When monoclinic (P21/c) HfO2 with Tb on 12.5% of the cation sites and compensating vacancies on 3.12% of the O sites (stress-free, one quasi-random Hf28Tb4O62 cell) is calculated with HSE06, the direction-averaged clamped-strain static permittivity is 17.0, the lowest principal clamped static permittivity ε^S is 14.9, the intermediate principal component of the static permittivity tensor (clamped) is 17.3 and the maximum principal static dielectric constant, strain-clamped is 18.8.
When the removal of one surface atom as Mo(g) on initially bare Mo(110), after adsorbing 21.5 H per nm² (0.84 nm² cell) is calculated with r2SCAN+rVV10 (remark: not checked against measurements; an upper bound), the lowest-energy removal cost among the sites examined, any ligands taken off the surface is 6.17 eV.
When SiH₃* on Si-terminated C54-TiSi₂(111) precovered by Cl* at 10.3 nm⁻² (simulation cell of 1.36 nm² in the surface plane) is calculated with rev-vdW-DF2 (remark: the surface itself rearranges; the layer rearranges into a lower form than its reference; the layer has a lower arrangement that the search missed; may include a further rebuilding of the surface), the net charge of the adsorbed species by Bader analysis is 0.21 e, the change in surface work function after adsorption is -0.16 eV and the highest harmonic wavenumber of the adsorbate is 2192 cm-1.
When an O atom (bonded to 2 Ga and 1 Zn; 2.85 Å from the defect) (the higher in shift of 2 such) at an O vacancy holding two H (charge 0; as two H on metals; the missing O was bonded to 3 Ga; nearest metals Ga at 1.6 Å, Ga at 2.2 Å, Ga at 3.1 Å, Zn at 3.2 Å and Ga at 3.3 Å) in amorphous Ga-Zn-O with Ga:Zn = 2:1 is calculated with r2SCAN (remark: not checked against measurements; a learned potential made the glass; with the core hole its sign may differ), the initial-state contribution to the O 1s binding energy shift from the average over O atoms in the defect-free film is 0.26 eV and the initial-state ΔBE(O 1s) vs. the same atom without the defect is 0.00 eV.
When an inhibitor layer of diethyl disulfide (bound by Et2S2 → 2 C2H5S*) on clean (0001) facet of Ru (lateral cell area: 1.57 nm²) is calculated with optB88-vdW//r2SCAN+rVV10 (remark: r2SCAN+rVV10 missed its lab check on layers' densities and losses), the differential reaction energy per molecule between coverages of 0 and 0.6 nm⁻² is -4.76 eV, the differential reaction energy per molecule between coverages of 0.6 and 1.3 nm⁻² is -4.50 eV, the differential reaction energy per molecule between coverages of 1.3 and 1.9 nm⁻² is -4.41 eV, the differential reaction energy per molecule between coverages of 1.9 and 2.5 nm⁻² is -3.74 eV and the differential reaction energy per molecule between coverages of 2.5 and 3.2 nm⁻² is -2.03 eV.
When the reaction [C4H10O3P]H* + Hf(NEtMe)4 → [C4H10O3P]Hf(NEtMe)3* + HNEtMe (Hf(NEtMe)4 = tetrakis(ethylmethylamido)hafnium) at a full inhibitor layer of butylphosphonic acid (bound by BuPO3H2 + OH* → PC4H10O3* + H2O; 3.3 per nm²) on a-HfO₂ with an OH site density of 6.7 sites/nm² (1.19 nm² slab cell, gas phase at 10 Pa) is calculated with transition-state theory on ωB97M-V//r2SCAN+rVV10 (remark: not checked against measurements; one patch of a glass that a learned potential made; with estimated vibrations), the Arrhenius activation energy for desorption of the gaseous product at 250 °C is 0.58 eV and the log10 k_des (k_des in s⁻¹) for the gaseous product at 250 °C is 10.9.
We ran B2GP-PLYP-D3(BJ)//ωB97X-D3(BJ) on gaseous MoCl4(PMe3) (name: tetrachloro(trimethylphosphine)molybdenum) (remark: the singlet is spin-contaminated, so the true gap is probably about twice this) and found that its singlet energy relative to the triplet (without ZPE) is 0.35 eV.
We ran r2SCAN on TiN in Fm-3m (under a constant hydrostatic pressure of 8 GPa, in tension along [111], other stresses relaxed, stress and strain counted from the hydrostatic state) and found that its σ_true (tension, ε = 1%) is 4.78 GPa, its σ_true (tension, ε = 2.5%) is 11.8 GPa, its σ_true (tension, ε = 5%) is 23.1 GPa, its σ_true (tension, ε = 7.5%) is 34.1 GPa, its σ_true (tension, ε = 10%) is 44.8 GPa and its σ_true (tension, ε = 12.5%) is 54.9 GPa.
We ran scalar-relativistic Hartree-Fock on a single gas-phase pair of neutral Be and I atoms (lowest-energy state found, zero impact parameter, as a function of c.m. collision energy) (remark: not checked against measurements) and found that its distance of closest approach at 1000 eV is 0.3789 Å and its distance of closest approach at 3000 eV is 0.2354 Å.
When CH₂OH* dissociation into CH₂* and OH* on the Co/Si-terminated CoSi(100) surface is calculated with harmonic transition-state theory on r2SCAN+rVV10//rev-vdW-DF2 (remark: the same calculation in rev-vdW-DF2 missed its lab check on barriers; the energy of spin polarization is rev-vdW-DF2's; the slab's lower magnetic state isn't used), the log10 kb (s⁻¹ per site, unit coverages) at 300 °C is 2.4.
We ran HSE06 on r2SCAN geometries on an O atom (bonded to 3 In; 3.78 Å from the defect) at an O vacancy holding one H (charge +1; as H on metal; the missing O was bonded to 3 In and 1 Ga; nearest metals In at 2.1 Å, Ga at 2.1 Å, In at 2.4 Å, In at 2.6 Å and In at 3.3 Å) in amorphous In-Ga-O with In:Ga = 2:1 (remark: such values missed their lab check; a learned potential made the glass) and found that its electric quadrupole coupling constant C_Q of the O-17 nucleus is -3.44 MHz.
We ran LAK on r2SCAN geometries on an O atom (bonded to 1 In, 1 Ga and 2 Zn; 3.93 Å from the defect) at interstitial H (charge -1; as a hydroxyl; nearest metals Ga at 2.6 Å, Zn at 2.6 Å, Ga at 2.7 Å, Zn at 2.7 Å and In at 3.0 Å) in a-InGaZnO₄ (cooling rate 270 K/ps) (remark: such values missed their lab check; a learned potential made the glass; it may ionize in a larger cell; metals trap two of the electrons, and in HSE06 such forms are almost never as stable as charge +1; includes a lasting rearrangement of the glass) and found that its electric quadrupole coupling constant C_Q of the O-17 nucleus is 2.10 MHz.
We ran PBE0-D3(BJ) on the gas-phase reaction Y(NEtMe)3 → Y(NHMe)(NEtMe)2 + C2H4 (remark: not checked against measurements) and found that its ΔH_rxn at 298 K is 97.2 kJ mol⁻¹ and its ΔS_rxn at 298 K and 1 bar is 184 J/(mol K).
We ran DLPNO-CCSD(T)/CBS//B3LYP-D4 plus ωB97M-V/SMD solvation on aqueous-phase scission of the silicon–oxygen bond in Si(OH)₃-OSi(OH)₃ (a molecular model for SiO₂) by the HF₂⁻ ion (plus 3 explicit H2O, etchant conc. 1 M, proceeding associatively) (remark: this method missed its lab check; the change with temperature is unreliable) and found that its log10(k_Eyring/s⁻¹) per bond at 80 °C with 1 mol/L etchant is 3.9.
When the elementary step SiH₃N(CH₃)₂* → SiH₂N(CH₃)₂* + H* on the Si termination of tetragonal MoSi₂(112) at 12.1 nm⁻² O precoverage (simulation cell of 1.24 nm² in the surface plane) is calculated with harmonic transition-state theory on rev-vdW-DF2 (remark: this method missed its lab check on clean surfaces' barriers; the surface itself rearranges; the layer has a lower arrangement that the search missed; may include a further rebuilding of the surface; may be too fast, as any rise to the separated fragments isn't counted), the log10 k_fwd (s⁻¹) at 200 °C is -1.0, the log10 k_fwd (s⁻¹) at 300 °C is 1.6 and the log10 k_fwd (s⁻¹) at 400 °C is 3.4.
When the gas-phase dissociation TiF2Cl2 → TiFCl2 + F is calculated with CCSD(T)//ωB97X-D3(BJ) (remark: not checked against measurements; some of this molecule's thresholds have a large triples correction), the 0 K bond dissociation energy is 5.60 eV.